Calculated properties

* amorphous InGaZnO4, O atom (neighbours Ga at 1.82 Å (which has 4 O), Zn at 1.96 Å (5 O), Zn at 1.98 Å (4 O)), defect-free, quenched sample 8, rearranged to a lower form, 1 eV broadening, energy scale calibrated to ZnO's measured peak: r2SCAN with half a core hole (remark: such values missed their lab check; a learned potential made the glass) E_onset (O K-edge, σ = 0.25 Mb) 531.92 eV, absorption-weighted mean photon energy ⟨E⟩ at the O K edge from 528 to 548 eV 538.79 eV, O K-edge XANES peak energy (peak 1 of 3) 535.3 eV, E_peak (O K-edge XAS, 2nd of 3 peaks) 538.4 eV, energy of the 3rd of 3 peaks in the O K-edge XAS spectrum 542.0 eV